In3Ga2As5 (R3m) was studied in MACE-MPA-0 (machine-learned potential), where its cell volume per atom equals 27 Å^3/atom.
Zr3CuPd2Al3 (P-62m) was studied in r²SCAN, where its mass per unit volume equals 6.721 g cm⁻³, its average nearest-neighbor distance equals 2.654 Å, its a-axis lattice constant equals 7.073 Å, its lattice parameter c equals 3.599 Å and its ⟨d⟩ from the Cu site to its 9 NNs equals 2.613 Å.